Crystal, Space group, Method, Remark, Excess enthalpy over a mechanical mixture of Cmcm VCl2I and Cmcm CrCl2I [meV atom⁻¹]
VCrCl4I2, C2/m, r2SCAN+rVV10, not the ground state; doubtful: the cell and its end members may not have kept one structure, 9.306